Computed values

| crystal | symmetry | case | functional | result |
|---|---|---|---|---|
| CH4N2Se | P4/nmm | at 1 GPa | LDA | calculated electronic band gap 3.5 eV |
| ordered CdS0.625Se0.25Te0.125 | P3m1 | - | Stillinger-Weber (force field) | cell volume per atom 27 Å3/atom |
| ordered In0.2Ga0.4Al0.4P | C222_1 | - | SevenNet-0 (machine-learned potential) | formation energy from the elements -0.5 eV/atom |
| CoGaGe | P4/nmm | +2.4% biaxial strain in the (001) plane | LDA | cell volume per atom 14 Å3/atom |